Computed values

Calculations on 1L-WSSe/1L-MoSeS with r2SCAN+rVV10 yield an interface binding energy of 17.77 meV Å⁻², an interlayer separation of 3.488 Å and an interfacial dipole of -0.086 eV.
Calculations on an IrTi gate electrode on Al2O3 with r²SCAN (remark: a learned potential made the glass; this method failed a lab check: effective work function on HfO₂) yield an effective gate work function φm,eff of 4.021 eV.
With HSE06+SOC, we obtain for GaAs/In0.375Al0.625P0.9375Sb0.0625 on GaAs(001) a conduction band offset ΔEc (positive if lower in GaAs) of 0.075 eV, a valence band offset ΔEv (positive if lower in In0.375Al0.625P0.9375Sb0.0625) of 0.537 eV, a theoretical Eg(GaAs) of 1.304 eV and a theoretical Eg(In0.375Al0.625P0.9375Sb0.0625) of 1.917 eV.
With r2SCAN with HSE06 band edges, we obtain for a largely disordered Tl3Cr gate electrode on HfO2, interfacial oxygen 2 nm⁻² (remark: a learned potential made the glass; doubtful) a Schottky barrier to the valence band of 3.482 eV.
With r2SCAN with HSE06 band edges, we obtain for ZrPt3 on CdSe(0001) (remark: this method failed its lab check) a Schottky barrier to the conduction band of -0.41 eV and a Schottky barrier to the valence band of 1.83 eV.
Calculations on R3m InGaZnO4(11-20) on P4mm PbTiO3(100) with r2SCAN+rVV10 with HSE06 band edges yield a valence band offset ΔEv (positive if lower in PbTiO3) of -0.87 eV and a conduction band offset ΔEc (positive if lower in PbTiO3) of -0.74 eV.
With r2SCAN+rVV10, we obtain for the Nb2CS2–1L ZrS2 interface an unrelaxed work of separation W_sep of 0.269 J/m^2, an interface distance d of 3.352 Å, a contact work function of 5.749 eV and a vacuum level shift on adding the 2D layer of -0.003 eV.
With a dielectric-dependent hybrid+SOC, we obtain for the interface of Ca0.5Pb0.5Hf0.25Ti0.75O3 with YScO3, (001) orientation, at the in-plane lattice constant of SrTiO3 a valence band offset ΔEv (positive if lower in YScO3) of 1.358 eV, a theoretical Eg(Ca0.5Pb0.5Hf0.25Ti0.75O3) of 2.361 eV and a theoretical Eg(YScO3) of 6.835 eV.
With HSE06+SOC, we obtain for the interface of Mg0.625Hg0.375S with Cd0.4375Zn0.5625S, (001) orientation, at the in-plane lattice constant of GaAs a conduction band offset ΔEc (positive if lower in Mg0.625Hg0.375S) of 0.347 eV, a valence band offset ΔEv (positive if lower in Cd0.4375Zn0.5625S) of -0.113 eV, a theoretical Eg(Hg0.375Mg0.625S) of 2.363 eV and a theoretical Eg(Zn0.5625Cd0.4375S) of 2.596 eV.
Calculations on Bi(0001) deposited on WSe2(0001) with r2SCAN+rVV10 with HSE06 band edges (remark: this method failed a lab check: a barrier's change between two metals on one substrate) yield a Schottky barrier to the conduction band of 0.28 eV and a Schottky barrier to the valence band of 1.14 eV.
With a dielectric-dependent hybrid+SOC, we obtain for the interface of BaTiO3 with KTaO3, (001) orientation, at the in-plane lattice constant of SrTiO3 a valence band offset ΔEv (positive if lower in KTaO3) of 0.541 eV, a theoretical Eg(BaTiO3) of 3.203 eV and a theoretical Eg(KTaO3) of 3.854 eV.
With r2SCAN+rVV10 with HSE06 band edges, we obtain for Pm-3m TiIr3(100) on P42/nmc ZrO2(100) (remark: this method failed a lab check: a barrier's change between two metals on one substrate) a Schottky barrier to the conduction band of 1.62 eV and a Schottky barrier to the valence band of 4.07 eV.
Calculations on the PdTe/ZnO(000-1) interface with r²SCAN yield an areal energy density of the interface of 1.19 J/m^2.
With HSE06+SOC, we obtain for the interface of Si0.53125Ge0.40625Sn0.0625 with Ge0.75Si0.25, (001) orientation, at the in-plane lattice constant of Ge0.75Si0.25 a conduction band offset ΔEc (positive if lower in Si0.53125Ge0.40625Sn0.0625) of 0.197 eV, a valence band offset ΔEv (positive if lower in Ge0.75Si0.25) of -0.145 eV, a theoretical Eg(Si0.53125Ge0.40625Sn0.0625) of 0.873 eV and a theoretical Eg(Si0.25Ge0.75) of 0.925 eV.
Calculations on Cu2CdSiTe4(001) with a CoPt(001) overlayer with r2SCAN+rVV10 (remark: this method failed a lab check: work of separation) yield a work of separation per unit area of 1.84 J/m^2.
With r2SCAN+rVV10, we obtain for Y2SiO5(20-1) with a HoTl(110) overlayer (remark: this method failed a lab check: work of separation) a work of separation per unit area of 1.69 J/m^2.